Computed values

When tetragonal LaIr2GeAs (P4/nmm, no. 129) is calculated with DFT (r2SCAN), the electronic DOS at the Fermi energy is 0.34 per eV per atom. When orthorhombic MgNiB4 (Cmmm, no. 65) is calculated with DFT (r2SCAN), the bare intraband plasma frequency ħω_p is 3.79 eV, the smallest eigenvalue of the unscreened plasma frequency tensor is 2.73 eV, the energy of the lowest-lying plasmon is 20.98 eV, the fraction of incident sunlight absorbed by an opaque specimen is 55 %, the visible transmittance T_vis at a film thickness of 10 nm is 32 % and the width of the hyperbolic region is 0.00 eV.